slab of Pca2_1 Hf0.5Zr0.5O2(111) in contact on both sides with the (111) surface of short-circuited iridium electrodes, 6 cation planes thick, ordered alloy, fcc Ir strained to fit the film, abrupt single-domain model, polarization counted from cubic fluorite, with 1 O added for each outermost cation at its top interface, polarized toward the top interface, at the interface that the polarization points away from by r2SCAN+rVV10 (remark: not checked against measurements) -> interface distance d from the film's terminal cations to the electrode's first atomic layer 2.97 Å, interface-plane rumpling on the electrode side 0.14 Å, areal Bader charge density of the nearer half of the electrode 0.97 e/nm², average atoms-in-molecules (AIM) charge q(O) of the film's outermost oxygen -1.21 e, Δz_max of the film's O beyond its outermost cations 1.03 Å
shorted MIM capacitor with a wurtzite Al0.67Sc0.33N(0001) dielectric and Mo(110) electrodes, 8 cation planes thick, ordered alloy with zigzag chains of the rarer cation, bcc Mo strained to fit the film, abrupt single-domain model, with W in place of the metal of the electrode's first plane at its top interface, polarized toward the top interface, at the interface that the polarization points toward by r2SCAN+rVV10 (remark: not checked against measurements) -> interface distance d from the film's terminal cations to the electrode's first atomic layer 2.62 Å, interface-plane rumpling on the electrode side 0.35 Å, areal Bader charge density of the nearer half of the electrode -3.78 e/nm², average atoms-in-molecules (AIM) charge q(N) of the film's outermost nitrogen -2.21 e, Δz_max of the film's N beyond its outermost cations -0.36 Å